DFT results

Calculations on Sc4ZrAlSi4 (Amm2) with PBE yield a density of 3.66 g/cm³ and a states at Fermi level of 0.59 per eV per atom.

Calculations on C₃Hg₂Ti₅ (R3̄m) with r2SCAN yield a density of 8.14 g/cm³, an energy above competing phases of -19 meV/atom, a cohesive energy of 5.48 eV/atom and a states at Fermi level of 0.37 per eV per atom.